Computed values

crystal, symmetry, system, theory, remark, result
Al2C3HfTi4, "R-3m, no. 166", "point defect V_C^{0} (next to 3 Hf and 3 Ti), 40-atom simulation cell", r2SCAN, -, DOS within ~0.4 eV of EF 0.370 states/eV per atom
Hf4SSe9Ti, "Cm, no. 8", "nanosheet, layer count 1", HSEsol, -, IP 6.05 eV
CrF6Na, "Fm-3m, no. 225", "point defect Sr_Na, on 1 of 4 sublattice sites", PBEsol, "doubtful: the average over energy may be far from the value at the Fermi level itself, and can even change the other way", DOS within ~0.4 eV of EF 0.502 states/eV per atom
BaGd2PdO5, P4/mbm, -, HSE06, -, magnetization M 1.56 μB per atom